{"formula": "SnS-type single-layer SnSiSeTe (top sublayer Si + Te, bottom sublayer Sn + Se)", "case": "relaxed from a polar start", "xc": "DFT-PBEsol", "remark": "not checked against measurements; another form is lower than the polar one", "valence band edge Ev relative to the vacuum above the top surface [eV]": -4.161, "energy of the conduction band bottom with the top-side vacuum level set to zero [eV]": -3.850}
{"formula": "Si₂Ge-back-bonded Ge dangling bond near the interface of SiO2 with strain-free Si0.25Ge0.75(001)", "case": "0.9 Å into the Si0.25Ge0.75 from interface 1, total charge 0, reaction: Ge-H + H2O → Ge-OH + H2", "xc": "r²SCAN + transition-state theory with a kT/h prefactor", "remark": "one path at one site in one model; an end point may not be fully relaxed; the products have a lower arrangement; not checked against measurements", "log10(k_rev/s⁻¹) with zero-point energy correction at 125 °C": 0.5, "log10(k_rev/s⁻¹) with zero-point energy correction at 400 °C": 5.8}
{"formula": "shorted PbZr0.5Ti0.5O3-based FeCAP (P4mm phase, (001) orientation) with Ag(001) electrodes", "case": "16 cation planes thick, ending in (Zr,Ti)O2 below and PbO above, ordered alloy, fcc Ag strained to fit the film, single domain, at the bottom electrode", "xc": "PBEsol with a finer k-mesh on r²SCAN+rVV10 geometries", "remark": "the same calculation in r2SCAN+rVV10 missed its lab check; sensitive to the k-mesh; an interface reacted; a band edge may be pinned at the Fermi level; includes any change in the interface's bonding", "change in electron Schottky barrier height on polarization reversal (P away from minus toward the electrode) [eV]": 1.53}
{"formula": "wurtzite CdSe (P63mc) with Ga on 2.78% of the Cd sites (4.9×10²⁰ cm⁻³)", "case": "periodic array of neutral dopants, at the undoped r2SCAN+rVV10 lattice, no spin-orbit coupling", "xc": "DFT-r2SCAN", "remark": "not checked against measurements", "band velocity renormalization v/v_undoped at the Fermi surface (corrected for Brillouin-zone folding)": 0.95, "Bloch character of the unfolded band at the Fermi energy [%]": 78, "Ga contribution to the band at the Fermi level [%]": 10, "projected weight of the undoped band on the atom to be replaced, at the Fermi surface [%]": 1.3}
{"formula": "bare Rh(111)", "case": "surface Rh atom (bonded to 9 Rh, and to F of the adsorbate; level with the adsorbate-free surface's top heavy atom; one of 6 alike) beside the adsorbed product of the step WF5* → WF4* + F* (earlier: WF6 dissociates at its bond to F), coverage 1.01 per nm²", "xc": "r²SCAN ΔSCF on r²SCAN+rVV10 geometries", "remark": "its lab check passed, but had no case like this; the product may have lower forms", "Rh 3d5/2 core-level binding energy relative to EF (calibrated against one experimental peak) [eV]": 306.86, "rhodium 3d5/2 core-electron binding energy shift (ΔCEBE) from the same level in the substrate [eV]": -0.35, "Rh 3d5/2 BE shift from the substrate line (initial-state part only) [eV]": -0.37, "screening component of the substrate-referenced rhodium 3d5/2 binding-energy shift [eV]": 0.02}
{"formula": "α-cristobalite SiO2(101) with a single-silanol density of 4.9 nm⁻²", "case": "reaction Ge-O-H* + LaCp3 → Ge-O-La(C5H5)2* + CpH (next cycle's ligand exchange; following O-H* + GeCl4 → O-GeCl3* + HCl and then O-GeCl3* + H2O → O-GeCl2(OH)* + HCl and then O-GeCl2(OH)* + H2O → O-GeCl(OH)2* + HCl and then O-GeCl(OH)2* + H2O → O-Ge(OH)3* + HCl; the grafted Ge is bonded to one O of the surface), 1.63 nm² cell", "xc": "HSE06-D3(BJ)//r²SCAN+rVV10", "calculated pre-reaction bandgap of the thin slab with surface states included [eV]": 7.57, "vacuum-aligned highest occupied eigenvalue of the initial slab [eV]": -9.00, "vacuum-aligned lowest empty level of the slab before the surface reaction [eV]": -1.44, "calculated thin-slab band gap with surface states for the activated complex [eV]": 3.89, "calculated thin-slab band gap including surface states after the reaction and removal of any gaseous product [eV]": 4.38, "vacuum-referenced highest occupied level of the reacted slab once any volatile product has desorbed [eV]": -5.88}
{"formula": "In–As bond cleavage in In(OH)2(H2O)-AsH2 (a cluster model of InAs) by OH⁻ in aqueous solution", "case": "2 further explicit waters, etchant at 1 mol/L, an alternative to the lowest path found, hydrolysis", "xc": "ωB97M-V/SMD//B3LYP-D4", "remark": "this method missed its lab check; a structure keeps a stray imaginary mode; the vibrations don't confirm a saddle; the metal has fewer neighbors than in many solids, so may react far more easily than its film; the metal may hold too few waters; ωB97M-V's barriers on metals are below measured ones", "overall free-energy barrier ΔG‡ (25 °C, largest climb from the reactants or any earlier minimum) [kJ mol⁻¹]": 132.5}
{"formula": "4H-SiC", "sg": "P63mc", "case": "P on Si's site next to a vacancy of C, on the quasi-cubic site of C and the quasi-cubic site of Si, net spin 1 μB at charge +2 and 0 μB at charge +1, in a metastable form at charge +1", "xc": "DFT-r2SCAN", "remark": "such values missed their lab check", "relaxation energy in charge state +2, from the equilibrium geometry of charge state +1 [eV]": 0.43, "Huang–Rhys factor for lattice relaxation after the charge-state change +1 → +2, evaluated in charge state +2": 8.3, "effective vibrational quantum ħΩ at charge +2 along the generalized coordinate Q between charge states +2 and +1 [meV]": 45, "relaxation energy in charge state +1, from the equilibrium geometry of charge state +2 [eV]": 0.42, "Huang–Rhys factor for lattice relaxation after the charge-state change +2 → +1, evaluated in charge state +1": 8.0, "effective vibrational quantum ħΩ at charge +1 along the generalized coordinate Q between charge states +2 and +1 [meV]": 46}
{"formula": "sublimation Ga2(C11H23NO3)2(Me)2(s) → Ga2(C11H23NO3)2(Me)2(g) (C11H23NO3 has SMILES COCCN(CC(C)(C)[O-])CC(C)(C)[O-])", "case": "molecular crystal, space group P-1, 1 formula unit per primitive cell, hypothetical packing copied from the Al analogue", "xc": "rev-vdW-DF2", "remark": "this method missed its lab check on differences between like compounds", "ΔZPVE (solid → vapor) [kJ mol⁻¹]": -7.9}
{"formula": "amorphous HfO2 on amorphous InGaZnO4", "case": "interstitial O (charge -2; 1.1 Å into the amorphous InGaZnO4 from the interface; nearest its centre are O at 0.0 Å, Zn at 2.0 Å and Hf at 2.1 Å) in a stack", "xc": "PBEsol on HSE06 geometries", "remark": "atoms' shifts narrowly missed their lab check; one small model of the interface; includes a wider rearrangement of the stack; atoms move off their sites", "defect-induced initial-state ΔEB(Zn 2p) for one atom at a distance of 2.0 Å from the defect center [eV]": -0.51, "defect-induced initial-state ΔEB(Hf 4f) for one atom at a distance of 2.1 Å from the defect center [eV]": -0.94, "defect-induced initial-state ΔEB(In 3d) for one atom at a distance of 2.1 Å from the defect center [eV]": -0.36, "defect-induced initial-state ΔEB(O 1s) for one atom at a distance of 2.6 Å from the defect center [eV]": -0.54, "defect-induced initial-state ΔEB(O 1s) for one atom at a distance of 2.7 Å from the defect center [eV]": -0.56, "defect-induced initial-state O 1s binding-energy shift for one atom 2.9 Å from the defect center (lower-valued of 2 site types at that distance) [eV]": -1.03}
{"formula": "nitrogen vacancy near the interface of (1-100)-oriented GaN with Si3N4", "case": "1.3 Å into the amorphous Si3N4 from interface 2, at a site bonded to 3 Si", "xc": "DFT-r2SCAN", "remark": "one site in one model; the glass itself may hold the carrier; the defect moves or rebonds away from this site; not converged with the cell's size; the same calculation in HSE06 missed its lab check", "(+3/+1) charge transition level above the VBM of GaN [eV]": 1.37}
{"formula": "Si–Si bond breaking by F⁻ attack on SiH2(SiH3)-SiH3 in water (cluster model for Si)", "case": "6 further explicit waters, etchant at 1 mol/L, associative path", "xc": "ωB97M-V/C-PCM//B3LYP-D4", "remark": "this method missed its lab check", "overall free-energy barrier ΔG‡ (25 °C, largest climb from the reactants or any earlier minimum) [kJ mol⁻¹]": 97.1, "log10 of the pseudo-first-order Eyring rate constant per bond in s⁻¹ at 25 °C and 1 mol/L etchant": -4.2}
{"formula": "aqueous cleavage of the Ge-O bond of Ge(GeH3)3-OGeH3 (a cluster model of germanium's native oxide) by F⁻", "case": "3 further explicit waters, etchant at 1 mol/L, associative path", "xc": "LC-ωPBE-D3(BJ)/SMD//B3LYP-D4", "remark": "this method missed its lab check; no saddle was found, so a constrained structure stands in for it", "Gibbs free energy of the first transition state (Ge-F bond formation) relative to the separated reactants at 25 °C [kJ mol⁻¹]": 64.2, "G(TS2) − G(separated reactants) for the Ge–O bond-breaking step at 25 °C [kJ mol⁻¹]": 90.0}
{"formula": "monoclinic HfO2(010) between TiN(001) electrodes with 7.5 more O per nm²", "case": "Hf atom (bonded to 6 O at 2.06 to 2.19 Å; 2.5 Å from the defect's centre; 3.0 Å into the monoclinic HfO2(010) from the electrode's outer plane) at C on O's site (1.0 Å outside the electrode's outer plane) in a stack", "xc": "PBEsol ΔSCF on r²SCAN geometries", "remark": "atoms' shifts narrowly missed their lab check; one small model of the interface; includes a wider rearrangement of the stack; atoms move off their sites; the shift's zero is unsure by a few tenths of an eV; the frozen core made Hf's shifts 21% too large in test molecules", "Hf 4f XPS chemical shift relative to the average binding energy 3–5.5 Å from the metal electrode in defect-free monoclinic HfO2(010) [eV]": -0.12, "Hf 4f binding-energy shift excluding final-state screening, referenced to the average 3 to 5.5 Å from the metal in monoclinic HfO2(010) without the defect [eV]": 0.23, "total minus initial-state Hf 4f binding-energy shift, both referenced to the average 3–5.5 Å from the metal in monoclinic HfO2(010) without the defect [eV]": -0.35}
{"formula": "SiH3(NMe2) adsorbed on hydroxylated monoclinic ZrO2(-111), with 2.3 terminal OH, 2.3 bridging OH and 2.3 H2O per nm²", "case": "coverage 0.75 per nm², intact", "xc": "rev-vdW-DF2//r²SCAN+rVV10", "remark": "not checked against measurements", "Ead (negative values indicate attraction to the surface) [eV]": -0.69}
{"formula": "wet-etch step in which aqueous OH⁻ cleaves SiH(OH)2-H at the Si-H bond", "case": "3 further explicit waters, etchant at 1 mol/L, associative path", "xc": "PBE0-D3(BJ)/SMD//B3LYP-D4", "remark": "this method missed its lab check", "Gibbs free energy of the reactant complex relative to the separated reactants at 25 °C [kJ mol⁻¹]": -9.3, "Gibbs free energy of the first transition state (Si-O bond formation) relative to the separated reactants at 25 °C [kJ mol⁻¹]": 41.4, "relative Gibbs energy of intermediate 1 (adduct, 25 °C, separated reactants = 0) [kJ mol⁻¹]": 6.0, "G(TS2) − G(separated reactants) for the Si–H bond-breaking step at 25 °C [kJ mol⁻¹]": 28.2, "Gibbs free energy change at 25 °C from the separated reactants to the second intermediate, with the bond broken and a new group bonded to the central atom [kJ mol⁻¹]": -7.1, "free energy of the H-transfer transition state TS3 relative to the isolated reactants at 25 °C [kJ mol⁻¹]": -1.0}
{"formula": "monoclinic HfO2", "sg": "P2_1/c, #14", "case": "Zr–Zr complex (Zr(Hf)–Zr(Hf)), charge -1, spin 1/2, about C1 symmetry", "xc": "DD-PBE0 on HSE06 geometries", "summed spin population Σρ(Hf) [electrons]": 0.13, "summed spin population Σρ(O) [electrons]": 0.32, "summed spin population Σρ(Zr) [electrons]": 0.55}
{"formula": "Mo adatom (single) on Mo(110), top layer Mo_3Bi in composition", "xc": "r²SCAN+rVV10", "remark": "the added element's arrangement is assumed", "Δz from the clean surface's topmost atom, at the saddle point of the hop with the lowest activation energy [Å]": 1.14, "Bader charge in the transition state (TS) of the easiest hop [e]": 0.20, "adatom spin moment magnitude (Hirshfeld) at the lowest-barrier hopping saddle point [Bohr magnetons]": 1.87}
{"formula": "Si(100)-(2×1) surface made up of H–Si–Si–OH dimers with all OH groups on one side of the row", "case": "band of the Hf-O stretch of O bonded to Hf and Si (mixed with the motion of the slab's own bonds; Si-O stretch of O bonded to Hf and Si; one mode per cell) at the reacting site before the step O-H* + O-HfCl3* → (O)2HfCl2* + HCl (earlier: HfCl4 binds at O-H and loses Cl as HCl), 1.2 nm² cell", "xc": "DFT-PBEsol", "remark": "not checked against measurements; rough, from few k-points", "integrated IR absorption intensity per cell, summed over both in-plane polarisations [km/mol]": 43}
{"formula": "AlCo", "sg": "Pm-3m, #221", "case": "under a constant hydrostatic pressure of 4 GPa, in tension along [111], other stresses relaxed, stress and strain counted from the hydrostatic state", "xc": "DFT-r2SCAN", "remark": "run without spin, though a magnetic state lies lower at the highest stress", "dilatation at 1% applied strain in tension [%]": 0.6, "dilatation at 2.5% applied strain in tension [%]": 1.6, "dilatation at 5% applied strain in tension [%]": 3.1, "dilatation at 7.5% applied strain in tension [%]": 4.6, "dilatation at 10% applied strain in tension [%]": 6.0, "dilatation at 12.5% applied strain in tension [%]": 7.4}
{"formula": "gaseous TaCl4(NEt2)", "case": "name: tetrachloro(diethylamido)tantalum", "xc": "binary-encounter-Bethe (BEB) theory on G0W0 levels//ωB97X-D3(BJ)", "remark": "not checked against measurements", "electron-impact TICS at 70 eV [Å²]": 32.0, "electron-impact TICS at 100 eV [Å²]": 30.9, "electron-impact TICS at 200 eV [Å²]": 24.1, "electron-impact TICS at 500 eV [Å²]": 13.9, "electron-impact TICS at 1000 eV [Å²]": 8.38}
{"formula": "a-InGaZnO (In:Ga:Zn = 1:4:1)", "case": "O atom (bonded to 1 In, 1 Ga and 1 Zn; to 1 In, 1 Ga and 2 Zn without the defect; 1.99 Å from the defect) at an O vacancy (charge +2; the missing O was bonded to 1 In and 3 Ga; nearest metals Ga at 2.1 Å, Ga at 2.2 Å, Ga at 2.3 Å, In at 2.5 Å and Ga at 3.1 Å)", "xc": "DFT-r2SCAN", "remark": "such values missed their lab check; a learned potential made the glass; includes a lasting rearrangement of the glass", "C_Q(¹⁷O) [MHz]": 5.23, "electric-field-gradient (EFG) asymmetry η": 0.42}
{"formula": "β-Si3N4(0001) with NH2 and NH coverages of 6.0 and 6.0 nm⁻²", "case": "etch step (*N)2(*NH)Sn(NH2) + HF(g) → (*N)2(*NH)SnF + NH3(g) (HF replacing NH2; Sn in place of the reacting Si atom), 1.50 nm² cell", "xc": "RPBE//r²SCAN+rVV10", "remark": "r2SCAN+rVV10 missed its lab check on barriers", "Ea (from the adsorbed state) [eV]": 0.34, "transition-state energy relative to the separated reactants [eV]": -0.23, "transition-state energy relative to the adsorbed products [eV]": 0.35}
{"formula": "a single Mo adatom at a B step (with a triangular microfacet) of Mg(0001)", "xc": "transition-state theory on r²SCAN+rVV10", "remark": "this method missed its lab check on barriers; the adatom is metastable, as it's lower once it enters or rearranges the surface; functionals disagree on its spin", "downhill hop rate across the step edge, per path, 25 °C [s⁻¹]": 11000, "downhill hop rate across the step edge, per path, 100 °C [s⁻¹]": 500000, "downhill hop rate across the step edge, per path, 250 °C [s⁻¹]": 3.8e+07, "downhill hop rate across the step edge, per path, 400 °C [s⁻¹]": 4.2e+08}